Computed values

compound, system, theory, remark, out-of-plane polarization in the film's middle as a share of the bulk's [%]
Pca2_1 Hf0.5Zr0.5O2(001) ferroelectric capacitor with Ni(001) electrodes under short-circuit boundary conditions, "6 cation planes thick, ordered alloy, fcc Ni strained to fit the film, abrupt single-domain model, polarization counted from cubic fluorite", r2SCAN+rVV10, "not checked against measurements; rough, as the film has no bulk-like middle", 109
a shorted capacitor of wurtzite Al0.67Sc0.33N (0001) between Mo(110) electrodes, "8 cation planes thick, ordered alloy with zigzag chains of the rarer cation, bcc Mo strained to fit the film, abrupt single-domain model, with Hf in place of all the outermost cations at its top interface, polarized away from the top interface", r2SCAN+rVV10, not checked against measurements, 103
short-circuited TiN(111)/Pca2_1-HfO2(001)/TiN(111) heterostructure with each electrode terminated by its Ti plane, "8 cation planes thick, rock-salt TiN strained to fit the film, abrupt single-domain model, polarization counted from cubic fluorite, with 1/2 O removed and 1/2 N added for each outermost cation at its top interface, polarized toward the top interface", r2SCAN+rVV10, "not checked against measurements; a band edge is near the Fermi level in r2SCAN+rVV10, so carriers may spill into the film", 87